Q: What does PBEsol on HSE06 geometries give for silicon-site silver in 4H-SiC (4H polytype, charge -1, spin 1, on the hexagonal site of Si, about C3v symmetry, nucleus: C with 3 Si at 1.80 to 1.81 Å and 1 Ag at 2.13 Å, 3.53 Å from the atom with the most spin)?
A: The ¹³C Fermi contact term a is -2.29 MHz, the dipolar ¹³C hyperfine coupling constant T (A∥ = a_iso + 2T) is -0.66 MHz and the ∫(ρ↑ − ρ↓) dV over the atom's Voronoi cell is 0.030 electrons.

Q: What does HSE06 hybrid DFT give for gadolinium-doped Hf₀.₇₅Zr₀.₂₅O₂ in the polar Pca2_1 phase, Gd on 12.5% of cation sites with compensating V_O on 3.12% of O sites (stress-free, one quasi-random Hf21Zr7Gd4O62 cell, single domain, axis 1 the long one and 3 along the polarization as counted from fluorite) (remark: not checked against measurements)?
A: The C11 is 316 GPa, the C22 is 380 GPa, the C33 is 384 GPa, the C23 is 129 GPa, the C13 is 102 GPa and the C12 is 133 GPa.

Q: What does DD-r²SCAN give for yttrium-site copper in cubic Y₂O₃ [Ia3̄] (on the Y site with 6 O neighbours at a mean 2.28 Å, net spin 1 μB at charge +1 and 2 μB at charge 0, in a metastable form at charge 0) (remark: such values missed their lab check)?
A: The Franck–Condon shift d_FC in charge state +1, from the geometry of charge state 0 is 1.10 eV, the HR factor, q = +1, starting at the q = 0 geometry is 24, the effective phonon frequency ħΩ for charge state +1 in the +1/0 configuration coordinate diagram is 41 meV, the Franck–Condon shift d_FC in charge state 0, from the geometry of charge state +1 is 1.41 eV, the HR factor, q = 0, starting at the q = +1 geometry is 31 and the effective phonon frequency ħΩ for charge state 0 in the +1/0 configuration coordinate diagram is 41 meV.

Task: estimate the DD-r²SCAN result for a tellurium substitutional adjacent to a sulfur substitutional in diamond cubic Si (net spin 1 μB at charge +1 and 0 μB at charge 0) (remark: depends on the cell's size).
Answer: ΔQ (+1/0) 0.50 amu^½ Å and largest shift in atomic position between the relaxed +1 and 0 charge states 0.03 Å

Q: What does G0W0@ωB97X-D3(BJ)//ωB97X-D3(BJ) give for gaseous GeMe(OMe) (name: methoxo(methyl)germanium)?
A: The IE of occupied level 7, numbered from the top with degenerate levels merged is 15.4 eV and the IE of occupied level 8, numbered from the top with degenerate levels merged is 17.0 eV.

Q: What does r²SCAN+rVV10 give for a surface O atom (bonded to 2 H and Hf; donating an H bond to O; 0.2 Å above the adsorbate-free surface's top heavy atom) beside intact adsorbed Cr(CO)6 on hydroxylated (1̄11) surface of monoclinic HfO₂ with 2.3 terminal and 2.3 bridging OH groups per nm² (coverage 0.76 per nm²) (remark: a bond of the surface opens)?
A: The oxygen–hydrogen bond length is 0.97 Å, the oxygen–hafnium bond length is 2.26 Å and the d(H···O) of the donated H-bond is 2.04 Å.

Task: estimate the DFT-LDA result for scandium-doped Hf₀.₇₅Zr₀.₂₅O₂ in the polar Pca2_1 phase, Sc on 6.25% of cation sites with compensating V_O on 1.56% of O sites (stress-free, one quasi-random Hf23Zr7Sc2O63 cell, uniform polarization reversal with the polar and spacer layers swapping roles) (remark: not checked against measurements).
Answer: ΔE(reversed − initial), same dopant site occupancy 15.3 meV per formula unit and spontaneous polarization P_s (half the switched charge along c) 52.7 μC/cm2

Task: estimate the PBEsol on HSE06 geometries result for Y on Ge's site in α-quartz GeO2 [P3121] (charge 0, spin 1/2, about C1 symmetry, nucleus: Ge with 4 O at 1.70 to 1.77 Å, 4.03 Å from the atom with the most spin) (remark: a lower, rearranged state exists; the isotropic part lacks core polarization).
Answer: ⁷³Ge Fermi contact hyperfine interaction 4.34 MHz and ⁷³Ge axial hyperfine parameter b (defined by A∥ = a + 2b) -0.14 MHz

Task: estimate the r2SCAN meta-GGA result for Cr at the (20-21)[1-210] symmetric tilt grain boundary in hcp Ru (substituting on the most open Ru site, one solute atom per 0.72 nm²) (remark: this method missed its lab check).
Answer: segregation energy relative to a substitutional site in bulk Ru (negative = favorable segregation) -0.16 eV

Task: estimate the r2SCAN meta-GGA result for an O atom (bonded to 2 In and 1 Ga; 3.61 Å from the defect) at interstitial H (charge +1; as a hydroxyl; nearest metals Ga at 2.4 Å, Ga at 2.4 Å, In at 2.8 Å, In at 2.9 Å and Ga at 3.0 Å) in a-InGaO (In:Ga = 1:1) (remark: such values missed their lab check; a learned potential made the glass; includes a lasting rearrangement of the glass).
Answer: C_Q (e²qQ/h) of ¹⁷O 6.34 MHz and η (EFG) 0.20

Task: estimate the r2SCAN meta-GGA result for an In atom (bonded to 6 O; 3.67 Å from the defect) at an O vacancy (charge 0; the missing O was bonded to 1 In, 1 Ga and 1 Zn; nearest metals Ga at 1.4 Å, Zn at 1.6 Å, In at 2.1 Å, Zn at 3.3 Å and Zn at 3.4 Å) in amorphous In-Ga-Zn-O (In:Ga:Zn = 5:1:3) (remark: not checked against measurements; a learned potential made the glass; with the core hole its sign may differ).
Answer: initial-state contribution to the In 1s binding energy shift from the average over In atoms in the defect-free film -0.52 eV and ΔE_B(In 1s, initial state) with respect to the same site in the defect-free cell -0.05 eV

Task: estimate the HSE06 hybrid DFT result for W on In's site next to a vacancy of Zn in InGaZnO4 [P2/m] (with its cations ordered, on the In site with 6 O neighbours at a mean 2.19 Å, net spin 1 μB at charge +2 and 0 μB at charge +1) (remark: such energies were too low in their lab check).
Answer: vertical transition energy for radiative electron capture, initial charge state +2 1.16 eV and vertical absorption energy for exciting a valence band electron to the defect at charge +2 1.86 eV

Q: What does transition-state theory with Eckart tunneling on PBE0-D3(BJ)//ωB97X-D3(BJ) give for the gas-phase exchange reaction between SiH[N(CH₃)₂]3 and Si₂H₆ to form SiH₂[N(CH₃)₂]2 + CH₃N(CH₃)SiH₂SiH₃ (remark: not checked against measurements)?
A: The log₁₀ of the rate coefficient in cm³ molecule⁻¹ s⁻¹ at 100 °C in the high-pressure limit is -28.1, the log₁₀ of the rate coefficient in cm³ molecule⁻¹ s⁻¹ at 200 °C in the high-pressure limit is -25.5, the log₁₀ of the rate coefficient in cm³ molecule⁻¹ s⁻¹ at 300 °C in the high-pressure limit is -23.7 and the log₁₀ of the rate coefficient in cm³ molecule⁻¹ s⁻¹ at 400 °C in the high-pressure limit is -22.5.

Task: estimate the one-shot HSE06 on r²SCAN+rVV10 orbitals and geometries result for an unsupported (100) nanosheet comprising 6 cationic layers of orthorhombic Pca21-Hf₀.₅Zr₀.₅O₂ (polar axis c, Hf and Zr in alternate planes, 1×2 cell, bare, doped with 1 Zn for Hf and 1 O vacancy per 51 Å² cell, dopants in the outermost cation layer at the face with the lower vacuum level before doping) (remark: the same calculation in r2SCAN+rVV10 missed its lab check; the doped film is only metastable with the dopants in the middle; includes a rearrangement of a face with the dopants in the middle).
Answer: energy of segregation from the centre of the film (negative if favourable) -1.506 eV per Zn

Task: estimate the ωB97M-V/SMD//B3LYP-D4 result for Sc(OH)F(H₂O)–OSc(OH)₂(H₂O) + H2O (aqueous Sc–O cleavage, Sc₂O₃ cluster model) (3 further explicit waters, in pure water, hydrolysis) (remark: this method missed its lab check; the change with temperature is unreliable; the metal has fewer neighbors than in many solids, so may react far more easily than its film; the metal may hold too few waters; ωB97M-V's barriers on metals are below measured ones; forms with a further bridge, which can be much lower, were left out).
Answer: log10 of the per-bond transition state theory rate in s⁻¹ at 80 °C in pure H2O 6.2

Q: What does r2SCAN meta-GGA give for an O atom (bonded to 1 In, 1 Ga and 1 Zn; 1.46 Å from the defect) at interstitial H (charge +1; as a hydroxyl; nearest metals Ga at 2.3 Å, Zn at 2.5 Å, Ga at 2.7 Å, In at 2.7 Å and Ga at 3.0 Å) in amorphous In-Ga-Zn oxide (In:Ga:Zn = 3:2:1) (remark: such values missed their lab check; a learned potential made the glass)?
A: The C_Q (e²qQ/h) of ¹⁷O is -3.16 MHz and the η (EFG) is 0.79.

Q: What does r2SCAN meta-GGA give for a Ga atom (bonded to 4 O at 1.82 to 1.94 Å) in amorphous In-Ga-Zn-O (In:Ga:Zn = 1:4:1) (defect-free, quenched sample 8) (remark: such values missed their lab check; a learned potential made the glass)?
A: The C_Q (e²qQ/h) of ⁷¹Ga is 21.4 MHz and the η (EFG) is 0.60.

Q: What does r2SCAN meta-GGA give for a Ga atom (bonded to 4 O at 1.81 to 1.86 Å) in a-GaZnO (Ga:Zn = 2:1) (defect-free, quenched sample 3) (remark: such values missed their lab check; a learned potential made the glass)?
A: The C_Q (e²qQ/h) of ⁷¹Ga is -10.1 MHz and the η (EFG) is 0.37.

Q: What does r2SCAN meta-GGA give for molybdenum-site tantalum in molybdenum nitride (MoN) [Pnma]?
A: The Ta Bader charge is 2.03 e, the Ta site moment, m(Ta) is 0 μ_B, the trace of the relaxation volume tensor is 1.7 Å^3, the minimum Ta-N distance is 2.15 Å and the minimum Ta-Mo distance is 2.66 Å.

Q: What does HSE06 hybrid DFT give for a Si atom (bonded to 4 Si at 2.35 to 2.38 Å; 3.8 Å from the defect's centre; 9.3 Å into the Si from the interface) at a Si vacancy (charge 0; 9.3 Å into the Si from the interface) in a stack of Si(001) with an overlayer of Si₃N₄ (remark: one small model of the interface)?
A: The silicon partial atomic charge (IAO scheme, ground state) is 0.00 e.

Task: estimate the r²SCAN on PBEsol geometries result for a random distribution of W on the Ir sublattice of Ir-Al compound IrAl [Pm3̄m] (6.1 per 100 lattice sites, or 12% of the Ir sites).
Answer: Fermi-level DOS per atom 0.23 states/(eV atom)

Q: What does HSE06 on r²SCAN geometries give for a Ga atom (bonded to 4 O at 1.84 to 1.89 Å) (the higher in coupling of 2 such) in a-InGaO (In:Ga = 1:2) (defect-free, quenched sample 4) (remark: such values missed their lab check; a learned potential made the glass)?
A: The C_Q (e²qQ/h) of ⁷¹Ga is 23.6 MHz.

Q: What does harmonic transition-state theory on rev-vdW-DF2 give for the reaction Al(C₂H₅)F₂* → AlF₂* + C₂H₅* on Al-terminated D0₂₃-ZrAl₃(110) (remark: this method missed its lab check on barriers)?
A: The 200 °C forward rate constant, log10(k/s⁻¹) is 7.7, the 300 °C forward rate constant, log10(k/s⁻¹) is 8.6, the 400 °C forward rate constant, log10(k/s⁻¹) is 9.2, the 300 °C reverse rate constant per site at unit coverages, log10(k/s⁻¹) is 11.5 and the log10 of the reactive sticking probability at 300 °C is 0.0.

Q: What does r2SCAN meta-GGA give for interstitial Li at the core of the 90° Shockley partial dislocation with Ga core atoms in gallium phosphide (GaP) [F4̄3m] (Burgers vector 1/6⟨112⟩, line along ⟨110⟩, glide plane (111), core structure: glide set, with the double-period reconstruction, one defect per 15.4 Å of line) (remark: this method missed its lab check in Si; includes the potential of a charged line, which depends on the cell)?
A: The binding energy to the dislocation (positive = attractive) at a Fermi level 0.45 eV above the VBM is 0.69 eV and the binding energy to the dislocation (positive = attractive) at a Fermi level 1.27 eV above the VBM is 0.69 eV.

Q: What does TASK on r²SCAN geometries give for ZnTe:P (F-43m, [P] = 1.1×10²¹ cm⁻³, 6.25% of the Te sublattice) (periodic array of neutral dopants, at the undoped r2SCAN+rVV10 lattice, no spin-orbit coupling) (remark: not checked against measurements)?
A: The energy difference between the valence band edge and the Fermi level (E_v − E_F) is 0.245 eV and the ε_c − ε_F is 2.827 eV.

Task: estimate the r²SCAN + one-dimensional multiphonon theory with HSE06 coupling result for a missing sulfur atom in 2H-WS₂ [P6₃/mmc] (net spin 0 μB at charge 0 and 1 μB at charge -1) (remark: from an extrapolated curve; other routes probably dominate; such values missed their lab check badly, and real capture can be far faster).
Answer: σ_n (direct multiphonon, 300 K, q = 0) 1.3e-15 cm²

Task: estimate the RPBE//r²SCAN+rVV10 result for the etch step *TiF2 + HF(g) → *TiF2-F + H (on 1 O) (HF splitting its H-F bond) on fluorinated TiO₂(101) (anatase) bearing 5.2 terminal F/nm² and 5.2 bridging F/nm² (1.16 nm² cell) (remark: not checked against measurements).
Answer: E(TS) − E(adsorbed reactants) 1.38 eV, E_TS (relative to separated reactants) 1.38 eV and E_a,rev 0.40 eV

Q: What does HSE06 on r²SCAN geometries give for an In atom (bonded to 5 O; to 4 O without the defect; 3.05 Å from the defect) at an O vacancy (charge +2; the missing O was bonded to 1 In and 2 Ga; nearest metals Ga at 2.4 Å, Ga at 2.6 Å, In at 2.6 Å, In at 3.0 Å and Ga at 3.1 Å) in a-InGaO (In:Ga = 1:5) (remark: such values missed their lab check, which had only other elements; a learned potential made the glass; includes a lasting rearrangement of the glass)?
A: The indium-115 quadrupolar coupling C_Q is -322 MHz.

Task: estimate the r²SCAN+rVV10 result for the band of the symmetric Rh-Si stretch of Si bonded to three Rh (one mode per cell) at the reacting site after the step SiH3* → SiH2* + H* (earlier: SiH4 dissociates at its bond to H) on Rh(111) (clean) (1.0 nm² cell) (remark: not checked against measurements; two H had left the Si atom beforehand, which the equation doesn't show; the product may have lower forms).
Answer: surface-normal component of the infrared intensity per cell 0.2 km/mol

Q: What does r²SCAN+rVV10 give for a C atom (in C8H25HfN4; bonded to 3 H and N; one of 8 alike) of reacted Hf(NMe2)4 (turned into C8H25HfN4 (with H from the slab, on F)) on GaN(10-10), with one F on each top Ga and one H on each top N (coverage 1.01 per nm²) (remark: other products may be lower)?
A: The smallest bonded C–H distance is 1.09 Å, the d_max(C–H) is 1.10 Å, the carbon–nitrogen bond length is 1.45 Å and the height above the topmost non-hydrogen atom of the adsorbate-free surface is 2.9 Å.

Task: estimate the r2SCAN meta-GGA result for an In atom (bonded to 6 O; 3.60 Å from the defect) at interstitial H (charge +1; as a hydroxyl; nearest metals Zn at 2.3 Å, Ga at 2.5 Å, Ga at 2.6 Å, In at 2.6 Å and In at 2.9 Å) in amorphous In-Ga-Zn-O (In:Ga:Zn = 2:1:3) (remark: such values missed their lab check, which had only other elements; a learned potential made the glass; the sign means little, as η is near 1).
Answer: indium-115 quadrupolar coupling C_Q -179 MHz and η (EFG) 0.92

Q: What does PBEsol ΔSCF on r²SCAN+rVV10 geometries give for a surface Mg atom (bonded to 5 O; 2.2 Å below the adsorbate-free surface's top heavy atom) beside intact adsorbed Mo(CO)6 on clean MgO(100) (coverage 0.71 per nm²) (remark: its lab check passed, but had no case like this; a bond of the surface opens)?
A: The XPS chemical shift of Mg 2p3/2 from the substrate component is 0.44 eV.